First-principles data

RhZnSn (F-43m), (1 1 0) surface, 10.7-Å-thick slab | r²SCAN | nearest-neighbor distance averaged over all atoms 2.570 Å | slab thickness between the outermost nuclei 8.673 Å | minimum nearest-neighbour distance 2.522 Å
Ca2MgPt2, (100) film, about 9 Å thick, with Cd for the outermost Ca | PBEsol | nearest-neighbor distance averaged over all atoms 2.684 Å | out-of-plane distance between the outermost atoms 6.559 Å | distance from a substituted site to the nearest host atom in the film 2.792 Å
PtPd3 (P-6m2), (11-20) surface, 4.1-Å-thick slab | r²SCAN | nearest-neighbor distance averaged over all atoms 2.615 Å | slab thickness between the outermost nuclei 2.642 Å | minimum nearest-neighbour distance 2.492 Å
Ir2CoPt (R3m), (11-20) surface, 6.7-Å-thick slab | PBEsol | nearest-neighbor distance averaged over all atoms 2.509 Å | slab thickness between the outermost nuclei 5.328 Å | minimum nearest-neighbour distance 2.411 Å
RuNi2Cu2 (R-3m), (10-11) surface, 8.8-Å-thick slab | r²SCAN | nearest-neighbor distance averaged over all atoms 2.451 Å | slab thickness between the outermost nuclei 8.073 Å | minimum nearest-neighbour distance 2.430 Å
TiNb2Ru3 (P4/mmm), (1 1 0) surface, 10.7-Å-thick slab | r²SCAN | nearest-neighbor distance averaged over all atoms 2.638 Å | slab thickness between the outermost nuclei 9.006 Å | minimum nearest-neighbour distance 2.527 Å
Ti2CoGa (P4/mmm), (110) surface, 3.9 Å film | r²SCAN | nearest-neighbor distance averaged over all atoms 2.454 Å | slab thickness between the outermost nuclei 2.169 Å | minimum nearest-neighbour distance 2.385 Å
Rb3BAs2 (C2/c), (1 1 0) surface, 6.5-Å-thick slab | HSE06 | nearest-neighbor distance averaged over all atoms 2.590 Å | slab thickness between the outermost nuclei 4.679 Å | minimum nearest-neighbour distance 1.862 Å
InGa3N2As2 (R3m), (11-20) surface, 7.2 Å film | PBEsol | nearest-neighbor distance averaged over all atoms 2.138 Å | slab thickness between the outermost nuclei 7.208 Å | minimum nearest-neighbour distance 1.873 Å
BeAg2I4 (I-42m), (1 0 1) surface, 5.6-Å-thick slab | HSE06 | nearest-neighbor distance averaged over all atoms 2.504 Å | slab thickness between the outermost nuclei 3.841 Å | minimum nearest-neighbour distance 2.377 Å
VNbO4 (C2/c), (010) surface, 10.0 Å film | HSE06 | nearest-neighbor distance averaged over all atoms 1.895 Å | slab thickness between the outermost nuclei 9.770 Å | minimum nearest-neighbour distance 1.834 Å
Ti3Fe4Ga (P4/mmm), (1 1 0) surface, 8.2-Å-thick slab | PBEsol | nearest-neighbor distance averaged over all atoms 2.435 Å | slab thickness between the outermost nuclei 6.840 Å | minimum nearest-neighbour distance 2.402 Å
RhPd2Cu5 (I4/mmm), (1 0 0) surface, 7.6-Å-thick slab | r²SCAN | nearest-neighbor distance averaged over all atoms 2.506 Å | slab thickness between the outermost nuclei 5.888 Å | minimum nearest-neighbour distance 2.457 Å
BaPt4B4 (I4/m), (0 0 1) surface, 7.0-Å-thick slab | r²SCAN (remark: doubtful: the cells may differ in a second way, such as a distortion that only some of them made, so their differences needn't come from the stated change) | nearest-neighbor distance averaged over all atoms 2.173 Å | slab thickness between the outermost nuclei 5.935 Å | minimum nearest-neighbour distance 1.997 Å
Np2Rh2In (P4/mbm), (100) surface, 11.2 Å film | PBEsol | nearest-neighbor distance averaged over all atoms 2.732 Å | slab thickness between the outermost nuclei 9.626 Å | minimum nearest-neighbour distance 2.696 Å
Pt5Al (C2/m), (1 0 0) surface, 11.5-Å-thick slab | r²SCAN | nearest-neighbor distance averaged over all atoms 2.641 Å | slab thickness between the outermost nuclei 9.289 Å | minimum nearest-neighbour distance 2.590 Å